S [C2/c], at 2 GPa by HSE06+D3 -> maximum first-shell S–neighbour separation r_max 2.052 Å, volumetric strain -16.69 %
SO2 [Aea2], at 0.5 gigapascals by HSE06+D3 -> maximum first-shell S–neighbour separation r_max 1.423 Å, volumetric strain -5.857 %